First-principles data

DFT (r2SCAN) run on amorphous form of InGaZnO4, O atom (bonded to 1 Ga and 3 Zn; 2.59 Å from the defect) at an O vacancy (charge +2; the missing O was bonded to 2 Ga and 1 Zn; nearest metals Ga at 1.6 Å, Zn at 1.9 Å, Zn at 2.5 Å, Ga at 2.8 Å and Zn at 3.1 Å) (remark: not checked against measurements; a learned potential made the glass; includes a lasting rearrangement of the glass; without the cell's charged background, about 0.2 eV higher per unit of positive charge; with the core hole its sign may differ) finished: initial-state O 1s binding-energy shift (relative to its element's mean in the defect-free film) = 0.58 eV, initial-state O 1s binding-energy shift (relative to the same atom without the defect) = 0.15 eV